Computed values

Calculations on a substitutional zinc impurity at the gallium site in D03 GaFe₃ (Fm3̄m, No. 225) (substituted fraction x = 1/8) with PBEsol yield a substitution energy E_sub of 0.80 eV.
With MS2, we obtain for As substituting for P in BaSrPd2P2 (P-3m1) (1 in 8) (remark: doubtful: it includes the strain energy of another functional's geometry) a substitution energy E_sub of -0.07 eV.